tetragonal BaSc2HfO6 in P4/mmm; GGA-PBEsol; theoretical E_g (direct) 1.529 eV